At the r2SCAN level, CuInTe2 (I-42d) (+1.8% shear strain between [110] and [001]) (remark: without LO-TO splitting) shows a highest Γ-point phonon frequency of 171 cm-1.

According to r2SCAN, CsK$_{2}$BiF$_{6}$ (R3, no. 146) has a theoretical E$_{gap}$ of 5.31 eV.

At the PBEsol level, CaY$_{3}$ (P-6m2, no. 187) shows a ρλ figure of merit for basal-plane transport of 22.78 10⁻¹⁶ Ω m² and a ρλ along the c-axis of 23.45 10⁻¹⁶ Ω m².

At the PBEsol level, Y$_{2}$Ir$_{2}$In (Immm, no. 71) (biaxial ε$_{∥}$ = +3%, (100) plane) shows a theoretical E$_{gap}$ of 0.00 eV.

At the PBEsol level, ZrNiSi (P6$_{3}$mc, no. 186) (lattice fixed to that of TiNiSi) shows an electron-phonon resistivity at 300 K of 28.9 μΩ·cm.

At the PBEsol level, NaYOsH$_{6}$ (F-43m, no. 216) shows a V/N of 9.4 Å³ per atom.

At the mBJ level, wolframite-type magnesium tungstate (under biaxial strain of +2% in the (001) plane, other dimensions fixed) shows a theoretical E$_{gap}$ of 4.52 eV. In experiments on unstrained MgWO4 (wolframite, P2/c), the band gap is 4.06 eV (direct, optical absorption).

According to r2SCAN+D3(BJ)-ATM, Ba$_{2}$CuO$_{2}$F (R-3m, no. 166) (biaxial ε$_{∥}$ = -1%, (0001) plane) has a lowest zone-center optical phonon frequency (negative if imaginary) of 49.23 cm-1, an average high-frequency dielectric constant of 3.523, an orientationally averaged refractive index in the long-wavelength limit of 1.877 and a birefringence Δn (n$_{e}$ − n$_{o}$) of -0.139.